With LAK with a full core hole on r²SCAN geometries, we obtain for an O atom (neighbours Ga at 1.82 Å (which has 4 O), Ga at 1.86 Å (4 O), Zn at 2.02 Å (4 O); 2.41 Å from the defect) at an O vacancy (charge +2; the missing O was bonded to 3 Ga and 1 Zn; nearest metals Ga at 2.1 Å, Zn at 2.3 Å, Ga at 2.4 Å, Ga at 2.4 Å and Ga at 3.1 Å) in amorphous InGaZnO4 of low density (5.53 g/cm³) (1 eV broadening, energy scale calibrated to ZnO's measured peak) (remark: such values missed their lab check; a learned potential made the glass) an E_onset (O K-edge, σ = 0.25 Mb) of 532.48 eV, a spectral centroid E_c of the oxygen K-edge absorption in the range 528 to 548 eV of 538.41 eV and a photon energy hν of the single maximum in the O K-edge photoabsorption cross-section of 534.3 eV.
With r²SCAN with half a core hole, we obtain for an O atom (of a hydroxyl; neighbours Ga at 2.10 Å (which has 6 O), In at 2.13 Å (6 O), In at 2.33 Å (5 O); H at 0.980 Å; 0.98 Å from the defect) at interstitial H (charge +1; as a hydroxyl; nearest metals Ga at 2.3 Å, In at 2.4 Å, Ga at 2.5 Å, In at 2.7 Å and Ga at 2.8 Å) in amorphous In-Ga mixed oxide with a molar In-to-Ga ratio of 1:5 (broadening width 1 eV, energies corrected to reproduce the experimental peak in ZnO) (remark: such values missed their lab check; a learned potential made the glass) an E_onset (O K-edge, σ = 0.25 Mb) of 533.45 eV, a spectral centroid E_c of the oxygen K-edge absorption in the range 528 to 548 eV of 540.27 eV, an oxygen K-edge absorption peak energy (1st of 2 peaks) of 534.7 eV and an energy of the 2nd of 2 peaks in the O K-edge XANES of 540.2 eV.
Calculations on an O atom (of a hydroxyl; neighbours Ga at 1.92 Å (which has 4 O), Ga at 1.98 Å (4 O); H at 0.977 Å; 0.98 Å from the defect) at interstitial H (charge +1; as a hydroxyl; nearest metals Ga at 2.4 Å, Ga at 2.5 Å, Ga at 2.5 Å, Ga at 2.6 Å and In at 3.2 Å) in amorphous In-Ga mixed oxide with a molar In-to-Ga ratio of 1:1 (broadening width 1 eV, energies corrected to reproduce the experimental peak in ZnO) with r²SCAN with a full core hole (remark: such values missed their lab check; a learned potential made the glass) yield an E_onset (O K-edge, σ = 0.25 Mb) of 534.16 eV, a spectral centroid E_c of the oxygen K-edge absorption in the range 528 to 548 eV of 539.42 eV, an oxygen K-edge absorption peak energy (1st of 2 peaks) of 537.2 eV and an energy of the 2nd of 2 peaks in the O K-edge XANES of 539.8 eV.
Calculations on an O atom (neighbours Ga at 1.84 Å (which has 4 O), Zn at 1.92 Å (4 O), Zn at 2.01 Å (4 O)) in amorphous Ga-Zn mixed oxide with a molar Ga-to-Zn ratio of 1:1 (pristine, quenched model 6, 1 eV broadening, energies calibrated against the measured ZnO peak) with r²SCAN with a full core hole (remark: such values missed their lab check; a learned potential made the glass) yield an E_onset (O K-edge, σ = 0.25 Mb) of 532.08 eV, a spectral centroid E_c of the oxygen K-edge absorption in the range 528 to 548 eV of 538.51 eV, an oxygen K-edge absorption peak energy (1st of 2 peaks) of 533.9 eV and an energy of the 2nd of 2 peaks in the O K-edge XANES of 537.4 eV.
With r²SCAN with a full core hole, we obtain for an O atom (neighbours Zn at 2.09 Å (which has 4 O), In at 2.11 Å (5 O), Zn at 2.27 Å (5 O), In at 2.28 Å (6 O)) in amorphous In-Ga-Zn oxide (In:Ga:Zn = 2:1:1) (defect-free, quenched sample 5, 1 eV broadening, energy scale calibrated to ZnO's measured peak) (remark: such values missed their lab check; a learned potential made the glass) an E_onset (O K-edge, σ = 0.25 Mb) of 530.88 eV, a spectral centroid E_c of the oxygen K-edge absorption in the range 528 to 548 eV of 537.98 eV, an oxygen K-edge absorption peak energy (1st of 2 peaks) of 534.3 eV and an energy of the 2nd of 2 peaks in the O K-edge XANES of 537.5 eV.
With r²SCAN with half a core hole, we obtain for the mean spectrum of 8 random O atoms in amorphous indium gallium zinc oxide with an atomic ratio of In:Ga:Zn = 2:1:3 (pristine, quenched model 1, 1 eV broadening, energies calibrated against the measured ZnO peak) (remark: such values missed their lab check; a learned potential made the glass) an E_onset (O K-edge, σ = 0.25 Mb) of 531.85 eV, a spectral centroid E_c of the oxygen K-edge absorption in the range 528 to 548 eV of 538.69 eV, an oxygen K-edge absorption peak energy (1st of 2 peaks) of 534.8 eV and an energy of the 2nd of 2 peaks in the O K-edge XANES of 538.9 eV.
With r²SCAN with a full core hole, we obtain for an O atom (neighbours In at 2.11 Å (which has 6 O), In at 2.14 Å (5 O), In at 2.15 Å (6 O), In at 2.58 Å (7 O)) in amorphous In-Ga oxide (In:Ga = 3:1) (defect-free, quenched sample 7, 1 eV broadening, energy scale calibrated to ZnO's measured peak) (remark: such values missed their lab check; a learned potential made the glass) an E_onset (O K-edge, σ = 0.25 Mb) of 531.37 eV, a spectral centroid E_c of the oxygen K-edge absorption in the range 528 to 548 eV of 538.26 eV, an oxygen K-edge absorption peak energy (1st of 3 peaks) of 532.7 eV, an energy of the 2nd of 3 peaks in the O K-edge XANES of 537.5 eV and a position of the 3rd of 3 oxygen K-edge X-ray absorption peaks of 544.2 eV.
Calculations on an O atom (of a hydroxyl; neighbours Ga at 1.93 Å (which has 5 O), Ga at 1.94 Å (4 O); H at 0.970 Å; 0.97 Å from the defect) at interstitial H (charge +1; as a hydroxyl; nearest metals Ga at 2.5 Å, Ga at 2.5 Å, Zn at 2.9 Å, In at 3.0 Å and In at 3.9 Å) in amorphous In-Ga-Zn oxide (In:Ga:Zn = 1:2:1) (1 eV broadening, energy scale calibrated to ZnO's measured peak) with r²SCAN with a full core hole (remark: such values missed their lab check; a learned potential made the glass) yield an E_onset (O K-edge, σ = 0.25 Mb) of 534.10 eV, a spectral centroid E_c of the oxygen K-edge absorption in the range 528 to 548 eV of 539.32 eV, an oxygen K-edge absorption peak energy (1st of 2 peaks) of 536.2 eV and an energy of the 2nd of 2 peaks in the O K-edge XANES of 538.9 eV.
Calculations on an O atom (neighbours Ga at 1.80 Å (which has 4 O), Ga at 1.84 Å (3 O); 2.34 Å from the defect) at an O vacancy (charge 0; the missing O was bonded to 3 Ga; nearest metals Ga at 1.2 Å, Ga at 1.7 Å, Ga at 2.6 Å, Ga at 3.1 Å and Ga at 3.1 Å) in amorphous Ga-Zn mixed oxide with a molar Ga-to-Zn ratio of 5:1 (broadening width 1 eV, energies corrected to reproduce the experimental peak in ZnO) with r²SCAN with half a core hole (remark: such values missed their lab check; a learned potential made the glass; includes a lasting rearrangement of the glass) yield an E_onset (O K-edge, σ = 0.25 Mb) of 531.56 eV, a spectral centroid E_c of the oxygen K-edge absorption in the range 528 to 548 eV of 538.67 eV, an oxygen K-edge absorption peak energy (1st of 4 peaks) of 532.9 eV, an energy of the 2nd of 4 peaks in the O K-edge XANES of 537.5 eV, a position of the 3rd of 4 oxygen K-edge X-ray absorption peaks of 542.5 eV and an O K-edge NEXAFS peak position (4th of 4) of 546.8 eV.
Calculations on an O atom (neighbours Zn at 1.98 Å (which has 4 O), In at 2.10 Å (6 O), Zn at 2.11 Å (5 O), In at 2.15 Å (7 O)) in amorphous In-Zn mixed oxide with a molar In-to-Zn ratio of 2:1 (pristine, quenched model 4, 1 eV broadening, energies calibrated against the measured ZnO peak) with r²SCAN with half a core hole (remark: such values missed their lab check; a learned potential made the glass) yield an E_onset (O K-edge, σ = 0.25 Mb) of 531.60 eV, a spectral centroid E_c of the oxygen K-edge absorption in the range 528 to 548 eV of 538.98 eV, an oxygen K-edge absorption peak energy (1st of 3 peaks) of 533.9 eV, an energy of the 2nd of 3 peaks in the O K-edge XANES of 537.8 eV and a position of the 3rd of 3 oxygen K-edge X-ray absorption peaks of 543.4 eV.
Calculations on an O atom (of a hydroxyl; neighbours Zn at 2.06 Å (which has 4 O), Zn at 2.14 Å (5 O), Ga at 2.15 Å (5 O); H at 0.970 Å; 0.97 Å from the defect) at interstitial H (charge +1; as a hydroxyl; nearest metals Zn at 2.5 Å, Zn at 2.5 Å, Ga at 2.7 Å, Zn at 2.9 Å and Zn at 3.3 Å) in amorphous Ga-Zn mixed oxide with a molar Ga-to-Zn ratio of 1:5 (broadening width 1 eV, energies corrected to reproduce the experimental peak in ZnO) with LAK with a full core hole on r²SCAN geometries (remark: such values missed their lab check; a learned potential made the glass) yield an E_onset (O K-edge, σ = 0.25 Mb) of 532.79 eV, a spectral centroid E_c of the oxygen K-edge absorption in the range 528 to 548 eV of 539.01 eV, an oxygen K-edge absorption peak energy (1st of 2 peaks) of 535.8 eV and an energy of the 2nd of 2 peaks in the O K-edge XANES of 540.6 eV.
With r²SCAN with a full core hole, we obtain for an O atom (neighbours In at 2.16 Å (which has 5 O), In at 2.18 Å (5 O), Zn at 2.22 Å (5 O), In at 2.29 Å (6 O); 2.15 Å from the defect) at an O vacancy (charge +2; the missing O was bonded to 2 In and 1 Zn; nearest metals Zn at 1.7 Å, In at 2.5 Å, In at 2.6 Å, In at 3.4 Å and In at 3.5 Å) in amorphous indium gallium zinc oxide with an atomic ratio of In:Ga:Zn = 10:1:1 (broadening width 1 eV, energies corrected to reproduce the experimental peak in ZnO) (remark: such values missed their lab check; a learned potential made the glass) an E_onset (O K-edge, σ = 0.25 Mb) of 531.18 eV, a spectral centroid E_c of the oxygen K-edge absorption in the range 528 to 548 eV of 537.94 eV, an oxygen K-edge absorption peak energy (1st of 3 peaks) of 532.9 eV, an energy of the 2nd of 3 peaks in the O K-edge XANES of 537.2 eV and a position of the 3rd of 3 oxygen K-edge X-ray absorption peaks of 539.2 eV.
Calculations on an O atom (neighbours Ga at 1.87 Å (which has 4 O), Zn at 1.97 Å (4 O), Zn at 2.03 Å (4 O), Zn at 2.43 Å (5 O); 2.29 Å from the defect) at an O vacancy (charge +2; the missing O was bonded to 1 Ga and 2 Zn; nearest metals Zn at 2.0 Å, Ga at 2.0 Å, Zn at 2.2 Å, Ga at 3.2 Å and Zn at 3.2 Å) in amorphous Ga-Zn mixed oxide with a molar Ga-to-Zn ratio of 1:2 (broadening width 1 eV, energies corrected to reproduce the experimental peak in ZnO) with r²SCAN with a full core hole (remark: such values missed their lab check; a learned potential made the glass; includes a lasting rearrangement of the glass) yield an E_onset (O K-edge, σ = 0.25 Mb) of 532.09 eV, a spectral centroid E_c of the oxygen K-edge absorption in the range 528 to 548 eV of 538.13 eV, an oxygen K-edge absorption peak energy (1st of 2 peaks) of 533.9 eV and an energy of the 2nd of 2 peaks in the O K-edge XANES of 539.3 eV.
Calculations on the mean spectrum of 8 random O atoms in amorphous indium gallium zinc oxide with an atomic ratio of In:Ga:Zn = 2:3:1 (pristine, quenched model 8, 1 eV broadening, energies calibrated against the measured ZnO peak) with r²SCAN with a full core hole (remark: such values missed their lab check; a learned potential made the glass) yield an E_onset (O K-edge, σ = 0.25 Mb) of 532.38 eV, a spectral centroid E_c of the oxygen K-edge absorption in the range 528 to 548 eV of 538.63 eV and a photon energy hν of the single maximum in the O K-edge photoabsorption cross-section of 534.6 eV.
With r²SCAN with a full core hole, we obtain for an O atom (neighbours Zn at 1.98 Å (which has 4 O), In at 2.19 Å (5 O), In at 2.30 Å (4 O), In at 2.34 Å (6 O); 3.65 Å from the defect) at an O vacancy (charge 0; the missing O was bonded to 2 In and 2 Zn; nearest metals Zn at 1.5 Å, In at 1.9 Å, In at 2.0 Å, Zn at 2.9 Å and Zn at 3.5 Å) in amorphous indium gallium zinc oxide with an atomic ratio of In:Ga:Zn = 5:1:3 (broadening width 1 eV, energies corrected to reproduce the experimental peak in ZnO) (remark: such values missed their lab check; a learned potential made the glass; the structure isn't a minimum in HSE06) an E_onset (O K-edge, σ = 0.25 Mb) of 531.16 eV, a spectral centroid E_c of the oxygen K-edge absorption in the range 528 to 548 eV of 538.00 eV, an oxygen K-edge absorption peak energy (1st of 3 peaks) of 532.6 eV, an energy of the 2nd of 3 peaks in the O K-edge XANES of 536.7 eV and a position of the 3rd of 3 oxygen K-edge X-ray absorption peaks of 543.5 eV.
With r²SCAN with a full core hole, we obtain for an O atom (of a hydroxyl; neighbours Ga at 2.04 Å (which has 5 O), In at 2.22 Å (6 O), In at 2.41 Å (6 O); H at 0.972 Å; 0.97 Å from the defect) at interstitial H (charge +1; as a hydroxyl; nearest metals Ga at 2.5 Å, In at 2.6 Å, In at 2.8 Å, In at 3.1 Å and In at 3.3 Å) in amorphous In-Ga-Zn oxide (In:Ga:Zn = 3:2:1) (1 eV broadening, energy scale calibrated to ZnO's measured peak) (remark: such values missed their lab check; a learned potential made the glass) an E_onset (O K-edge, σ = 0.25 Mb) of 533.58 eV, a spectral centroid E_c of the oxygen K-edge absorption in the range 528 to 548 eV of 539.26 eV, an oxygen K-edge absorption peak energy (1st of 3 peaks) of 535.5 eV, an energy of the 2nd of 3 peaks in the O K-edge XANES of 539.4 eV and a position of the 3rd of 3 oxygen K-edge X-ray absorption peaks of 541.6 eV.